Calculated properties

aqueous cleavage of the Ga-O bond of Ga(OH)2(H2O)-OSn(OH)3 (a cluster model of an oxide of In, Ga, Zn or Sn, such as IGZO or ITO) by water, 3 extra explicit H2O, pure water, hydrolysis reaction by ωB97M-V/SMD//B3LYP-D4 (remark: this method missed its lab check; the metal has fewer neighbors than in many solids, so may react far more easily than its film; the metal may hold too few waters; ωB97M-V's barriers on metals are below measured ones; forms with a further bridge, which can be much lower, were left out) -> Gibbs energy barrier at 25 °C (largest rise from the reactants or any minimum reached first) 33.4 kJ/mol, log10 of the Eyring rate per bond in s⁻¹ (25 °C, in pure water) 6.9
C-type scandium(III) oxide, F-on-O substitution (FO), M_tot = 0 μ_B at q = +1, M_tot = 1 μ_B at q = 0 by DD-r2SCAN + one-dimensional multiphonon theory with HSE06 coupling (remark: from an extrapolated curve; other routes probably dominate; such values missed their lab check badly, and real capture can be far faster) -> direct multiphonon capture cross-section at 300 K (electron capture at charge +1) 1.1e-14 cm²
free sheet of graphene, one impact of a neutral 25 eV Ar atom, incident along the normal, aimed at a point 0.1 Å from the highest C atom, on a line that passes 0.10 Å from C at the top and 1.36 Å from C at the top, slab at 0 K, depths below the host's highest atom, negative above it by r2SCAN molecular dynamics (remark: one trajectory, not a mean) -> distance from the projectile to its nearest atom (at 1.2 fs) 3.42 Å, distance from the projectile to its nearest atom (at 7.1 fs) 2.77 Å, distance from the projectile to its nearest atom (at 13.1 fs) 2.15 Å, distance from the projectile to its nearest atom (at 19.8 fs) 1.65 Å, distance from the projectile to its nearest atom (at 23.1 fs) 1.54 Å, distance from the projectile to its nearest atom (at 33.3 fs) 1.76 Å
hydroxylated wurtzite ZnO(0001), with 5.6 bridging OH per nm², reaction O-H* + InMe2(dmp) → O-InMe(dmp)* + CH4 (first ligand exchange; dmp = 3-dimethylaminopropyl), 1.08 nm² cell by transition-state theory on RPBE//r2SCAN+rVV10 (remark: r2SCAN+rVV10 missed its lab check on barriers; the polar slab has an unscreened field) -> log10 of the rate constant of crossing the barrier in s⁻¹ (from an intermediate, 100 °C) 0.2, log10 of the rate constant of crossing the barrier in s⁻¹ (from an intermediate, 200 °C) 2.9, log10 of the rate constant of crossing the barrier in s⁻¹ (from an intermediate, 300 °C) 4.6, log10 of the rate constant of crossing the barrier in s⁻¹ (from an intermediate, 400 °C) 5.9
*HCOOH → *CHOH + *O on Ru(0001) predosed with chlorine to 5.9 atoms nm⁻², cell cross-section 1.02 nm^2 by optB88-vdW//rev-vdW-DF2 (remark: the same calculation in rev-vdW-DF2 missed its lab check on clean surfaces' barriers) -> activation barrier from the adsorbed reactant 1.12 eV, energy of the transition state less that on the clean surface, both relative to the gas 0.41 eV
reaction Ir(EtCp)(cod)* + O* → Ir(EtCp)* + cyclo[CH(O)CH2CH2CHCHCH2CH2CH]* on Ir(100), cod: 1,5-cyclooctadiene by harmonic transition-state theory on r2SCAN+rVV10//rev-vdW-DF2 (remark: the same calculation in rev-vdW-DF2 missed its lab check on barriers; the path may rise further; only an estimate, as no saddle converged) -> log10 of the forward rate constant in s⁻¹ (200 °C, per site at unit coverages) 4.5, log10 of the forward rate constant in s⁻¹ (300 °C, per site at unit coverages) 5.8, log10 of the forward rate constant in s⁻¹ (400 °C, per site at unit coverages) 6.8, log10 of the backward rate constant in s⁻¹ (300 °C, per site at unit coverages) -23.6
clean GaSb(110), reaction Zn (adatom) + Ga (top layer) → Zn (top layer) + Ga (adatom) (incorporation of an adatom), 1.58 nm² cell by RPBE//r2SCAN+rVV10 (remark: not checked against measurements; includes a rearrangement of the surface) -> incorporation energy (negative if favourable) -0.17 eV
an O vacancy with added F near the interface of Al2O3 on Ge(001), 0.4 Å into the amorphous Al2O3 from interface 1, the upper (001) face of Ge against Al2O3 by r²SCAN (remark: one site in one model; shallow levels aren't counted; includes a wider rearrangement of the stack; its depth differs with its charge) -> stable charge with the Fermi level at the VBM of Ge 1 e, stable charge with the Fermi level at the CBM of Ge -1 e
antipolar orthorhombic Hf0.5Zr0.5O2 (Pbca) with 6.25 cat.% Al, 3.12 cat.% Ti and charge-compensating oxygen vacancies (1.56% of O sites), σ = 0, single SQS configuration, Zr15Hf14Al2TiO63 by r2SCAN+rVV10 (remark: not checked against measurements) -> shortest edge of the pseudocubic cell 4.992 Å, middle edge of the pseudocubic cell 5.032 Å, longest edge of the pseudocubic cell 5.206 Å
Al3Ni (Pnma, orthorhombic), vacancy–O complex (Vac(Al)–O(i)), vacant Al 8d position by r²SCAN (remark: only metastable, as the same atoms are lower as a pair; another form has nearly the same energy) -> relaxation volume (192-site supercell) 1.8 Å³, distance from the defect atom to the nearest Al atom 1.80 Å, distance from the O defect atom to the center of the vacant site 1.57 Å, Bader charge of the O defect atom -1.77 e
Sc3OsC4 (Immm, orthorhombic) by LAK (remark: not checked against measurements; the lattice has imaginary phonons at 295 K in one or more functionals) -> ballistic conductance per area (across the (111) plane) 0.446 ×10¹⁵ S/m², ballistic conductance per area (mean over all planes) 0.407 ×10¹⁵ S/m²
amorphous Ga-Zn oxide (Ga:Zn = 1:2), hydroxyl's O at interstitial H (charge +1) by r2SCAN with a full core hole (remark: such values missed their lab check; a learned potential made the glass; most sites include a lasting rearrangement of the glass) -> shift of the onset of the O K-edge absorption (relative to the same atom without the defect, highest of 27 sites) 2.51 eV, scatter (1σ) of the shift of the onset of the O K-edge absorption (over 27 sites) 0.34 eV, shift of the onset of the O K-edge absorption (relative to the same atom without the defect, mean over the 7 sites where it's bonded to 1 Ga and 1 Zn) 1.62 eV, shift of the onset of the O K-edge absorption (relative to the same atom without the defect, mean over the 6 sites where it's bonded to 1 Ga and 2 Zn) 1.74 eV, shift of the onset of the O K-edge absorption (relative to the same atom without the defect, mean over the 3 sites where it's bonded to 2 Zn) 1.67 eV, shift of the onset of the O K-edge absorption (relative to the same atom without the defect, mean over the 9 sites where it's bonded to 3 Zn) 1.89 eV